Computed values

Ge3O14TiY4 [R-3m, #166]; r2SCAN; bulk modulus K: 213 GPa
LaB3N [I4/mmm]; r2SCAN; volume: 12 Å³/atom
BaIrSi [P4/nmm]; vdW-DF-cx; volume: 26 Å³/atom
MoO10TiV2 [Pmn21, #31]; r2SCAN+U; E_form: -2.4 eV atom⁻¹